| Compound | Space group | System | Method | Result |
|---|---|---|---|---|
| BaZnIn | C2/m | (010) facet, film thickness 7.5 Å | DFT (PBEsol) | average nearest-neighbor distance 2.919 Å; slab thickness d between the centres of the outermost atoms 5.491 Å; shortest interatomic distance 2.533 Å |
| YScAl2N4 | R3m | - | r2SCAN meta-GGA | lattice parameter a 3.108 Å; lattice constant c 30.42 Å |
| Nb3V4Sn2 | P-3m1 | (11-20) facet, film thickness 4.5 Å | r²SCAN+SOC | theoretical Eg 0.00 eV |
| CaV2O5 | P21/m | Ir substituting for Ca, 1 in 4 | r2SCAN meta-GGA | total magnetic moment per cell 1 μB; largest single-site spin moment (m_max) 0.783 μB |